- PbCdSn2TeSe3 (space group Pmmm): r²SCAN theoretical band gap 0.00 eV
- GeSiC<sub>2</sub> (space group P-6m2), uniaxially strained by +1% along [11-20], zero transverse strain: HSE06+D3(BJ) theoretical band gap 2.04 eV